Simulation summary

DFT-HSE06 predicts that Re on Zr's site in monoclinic ZrO2 [P21/c] (net spin 2 μB at charge +1 and 3 μB at charge 0) (remark: a lower electronic state was found; the host also self-traps holes; such barriers missed their lab check, and real ones can be far lower) has a Marcus capture barrier (hole capture at charge 0) of 0.34 eV. DFT-PBEsol predicts that a single W adatom on chlorinated monoclinic HfO2(-111), with 2.3 terminal Cl and 6.9 bridging Cl per nm² (adsorbate–surface reactions permitted) (remark: the same calculation in r2SCAN+rVV10 missed its lab check; may include a change of the surface itself; it reacts with the surface, and a lower structure may well be missing) has a binding energy against the free atom (positive if bound) of 4.58 eV. CCSD(T)//ωB97X-D3(BJ) gives dissociative electron attachment to gas-phase SiH3F yielding F⁻ and SiH3 (remark: not checked against measurements) a thermochemical threshold energy at 0 K of 3.10 eV. TASK predicts that a vacant O site with NH introduced, near the interface of amorphous Al2O3 on amorphous InGaZn4O7 (0.2 Å deep in a-Al2O3, measured from interface 1) (remark: one site in one model; one charge is only metastable; the glass itself may hold the carrier; the passivant doesn't stay bonded at the defect; the same calculation in HSE06 missed its lab check) has a transition level above valence band of amorphous InGaZn4O7 (+2/+1) of -0.39 eV, a transition level above valence band of amorphous InGaZn4O7 (+2/0) of -0.06 eV and a transition level above valence band of amorphous InGaZn4O7 (0/-2) of 2.79 eV. DFT-HSE06 gives a sulfur atom occupying an oxygen lattice site in YAG (yttrium aluminum garnet) (each chemical potential set to the energy per atom of the pure element) (remark: an unsure finite-size correction; not checked against measurements) a formation energy with Fermi level at valence band top (charge +6) of -4.72 eV. rev-vdW-DF2 gives the reaction SiBr2I* → SiBr2* + I* on Si-terminated tetragonal MoSi2(112) (remark: the saddle is mainly another motion than the bond's breaking) a Si-I distance in the transition state (breaking bond) of 2.69 Å, a magnitude of the transition state's imaginary frequency (rigid slab) of 4 cm-1, a net Bader charge on the adsorbate in the transition state of -0.38 e and a zero-point correction to the forward barrier of -0.01 eV. CCSD(T)//ωB97X-D3(BJ) gives the gas-phase dissociative ionization e⁻ + AcOMe → CH3C(O)OCH2 + H⁺ + 2 e⁻ (parent molecule: methyl acetate) (remark: a structure keeps a stray imaginary mode) a thermochemical threshold energy at 0 K of 17.81 eV. HSE06 ΔSCF predicts that an O atom (bonded to 1 H at 0.98 Å, 1 Ga at 1.91 Å and 1 Zn at 1.92 Å; bonded to the added H; 1.7 Å into the amorphous InGaZnO4 from the interface) at an O vacancy with added 2 H (charge +4; 1.8 Å into the amorphous InGaZnO4 from the interface) in a stack of amorphous Al2O3 film on amorphous InGaZnO4 (remark: atoms' shifts narrowly missed their lab check; one small model of the interface; includes a wider rearrangement of the stack; atoms move off their sites; the passivant doesn't stay bonded at the defect; the defect has rebonded away from its first site) has a core-level O 1s binding-energy shift (relative to the mean line inside the amorphous InGaZnO4 without the defect) of 2.78 eV. B2GP-PLYP-D3(BJ)//ωB97X-D3(BJ) predicts that the gas-phase dissociation TeCl4 → TeCl3 + Cl (remark: not checked against measurements) has a bond dissociation energy at 0 K of 2.43 eV. RPBE predicts that F at the Σ9 (221)[1-10] symmetric tilt grain boundary in bcc Mo (one solute atom per 0.89 nm²) (remark: only its sign in r2SCAN was checked against measurements) has a Rice-Wang change in the work of separation per solute atom (negative if embrittling) (solute left where the cleavage finds it) of -2.66 eV. DFT-PBEsol gives polar orthorhombic (Pca21) Hf0.5Zr0.5O2 with Ga on 3.12% of the cation sites, Sc on 3.12% of the cation sites and compensating vacancies on 1.56% of the O sites (stress-free, one quasi-random Hf15Zr15GaScO63 cell) (remark: not checked against measurements) a lattice constant a of 5.231 Å, a lattice constant b of 5.028 Å and a lattice constant c of 5.059 Å. optB88-vdW//rev-vdW-DF2 predicts that the reaction (CH3)2NNH2* → N(CH3)2* + NH2* on Ru(0001) precovered with 1.9 (EtCp) per nm² (surface cell area 1.59 nm²) (remark: the same calculation in rev-vdW-DF2 missed its lab check on clean surfaces' barriers; the clean surface's cell may differ in width) has an energy of the transition state less that on the clean surface, both relative to the gas of 0.49 eV.